First-principles data

crystal  space group  case  method  D(E) averaged from about 0.4 eV below to about 0.4 eV above E_F [states/eV per atom]
Cd6S5Se  P2/m  P substituting for S (site 3 of 3), 1 in 10  PBEsol  0.261